Computed values

r2SCAN+U predicts that the (10-14) surface of 9R-BaMnO3 (space group R-3m) (ending in half a plane of O over Mn) has a surface formation energy of 1.09 J/m².
r2SCAN gives a (001)-oriented orthorhombic PrCuGe2 surface (space group Cmcm) (PrCuGe2 termination above PrCuGe2) a surface formation energy of 0.95 J/m².
r2SCAN gives the (02-27) surface of Ba3Sc4O9 (space group R-3) (ending in Ba (out of Ba3Sc4O7) over O, Ba2Sc4O7 (out of Ba3Sc4O7) and O) a surface formation energy of 1.06 J/m².
r2SCAN+rVV10 predicts that a (011)-oriented orthorhombic LaYTe3 surface (space group Cmcm) (Te termination above Te and Te) has a surface formation energy of 0.54 J/m².